{"compound": "Si₃H", "system": "two-dimensional structure, double layer, 180° relative rotation, H facing a hollow of the other layer", "method": "LDA", "E_vac − E_CBM [eV]": 3.96}
{"compound": "PtS₂", "system": "two-dimensional structure", "method": "LDA", "E_vac − E_CBM [eV]": 4.82}
{"compound": "GaS", "system": "two-dimensional structure, double layer, 180° relative rotation, S facing a hollow of the other layer", "method": "optB88-vdW", "E_vac − E_CBM [eV]": 4.12}
{"compound": "MoTe2", "system": "sheet, two layers, turned 180°, Te over a hollow", "method": "PBE", "E_vac − E_CBM [eV]": 3.78}
{"compound": "MoSe₂", "system": "two-dimensional structure, bilayer, 0° twist, Se atop Mo", "method": "PBE+D2", "E_vac − E_CBM [eV]": 3.96}
{"compound": "ZrNBr", "system": "two-dimensional structure, bilayer, one layer rotated by 180°, Br directly above N", "method": "HSE06", "E_vac − E_CBM [eV]": 4.31}
{"compound": "WTe₂", "system": "two-dimensional structure, 2L, parallel orientation, Te eclipsing Te", "method": "HSE06", "remark": "doubtful: the step to a band edge, which was taken from another method's bands, may not hold here", "E_vac − E_CBM [eV]": 3.41}
{"compound": "CdCl₂", "system": "two-dimensional structure, two stacked monolayers, same orientation, chlorine above deeper-lying chlorine", "method": "PBE+D3(BJ)", "E_vac − E_CBM [eV]": 4.19}
{"compound": "ordered In₀.₅Ga₀.₅Te", "system": "two-dimensional structure, 2L, parallel orientation, Te eclipsing Te", "method": "PBEsol+D4", "remark": "doubtful", "E_vac − E_CBM [eV]": 3.94}
{"compound": "ZrS₂", "system": "two-dimensional structure, two stacked monolayers, same orientation, sulfur above deeper-lying sulfur", "method": "HSEsol", "E_vac − E_CBM [eV]": 5.20}
{"compound": "ordered In₀.₅Ga₀.₅S", "system": "two-dimensional structure, bilayer, one layer rotated by 180°, S directly above In", "method": "HSE06", "remark": "doubtful", "E_vac − E_CBM [eV]": 4.42}
{"compound": "PtSe₂", "system": "two-dimensional structure, 180°-twisted bilayer with Se directly above non-interfacial Se", "method": "r2SCAN+rVV10", "remark": "doubtful", "E_vac − E_CBM [eV]": 4.57}
{"compound": "BiSbSeTe2", "system": "sheet, two layers, turned 180°, Te over Te", "method": "LDA", "remark": "doubtful", "E_vac − E_CBM [eV]": 5.25}
{"compound": "WS2", "system": "sheet, two layers, parallel, S over S", "method": "PBE+D3(BJ)", "E_vac − E_CBM [eV]": 3.85}
{"compound": "ordered In₀.₅Ga₀.₅Se", "system": "two-dimensional structure", "method": "PBE+D3(BJ)+SOC", "remark": "doubtful", "E_vac − E_CBM [eV]": 4.26}
{"compound": "MoSSe", "system": "sheet, two layers, turned 180°, S over a hollow", "method": "PBE+D3(BJ)", "remark": "doubtful", "E_vac − E_CBM [eV]": 3.58}